First-principles data

CsNpPuO6 in C2/m by r²SCAN+U -> site moments (Pu) 2.77 μB
Rh-Pd compound Rh$_8$Pd in No. 139 by DFT (r2SCAN) -> reflectance (450 nm) 77 %, reflectance (550 nm) 81 %, reflectance (633 nm) 83 %, reflectance (650 nm) 83 %